DFT results

rev-vdW-DF2 predicts that the reaction RuCl2(CO)3* + AlCl3* → RuCl(CO)3* + AlCl4* on Al/Ru-terminated RuAl(110) (remark: a much lower path may exist) has a d_TS(Ru-Cl), breaking bond of 2.72 Å, a TS Cl···Al distance (bond formation) of 3.02 Å, an abs(ν_imag) at the TS, rigid slab of 78 cm^-1, a net Bader charge on the adsorbate in the activated complex of -1.99 e and a ZPE difference between transition state and initial state of 0.01 eV.